Calculated properties

compound & case & method & remark & segregation energy from a substitutional site in bulk MoSi2 (negative if bound) [eV] \\
\hline
Sb substituting for Si at the coincidence interface of tetragonal MoSi$_2$(110) with Ta-terminated WC-type TaN(0001) & substitutional solute on the Si sublattice at 1.0 Å from the interfacial plane, 0.71 nm² per solute, 4:9 supercell matching, rotation 0.1°, in-plane strain in TaN of 2.8% and 2.5% & DFT (r2SCAN) & not checked against measurements; an idealized interface, with no sites tried inside the TaN & -0.25 \\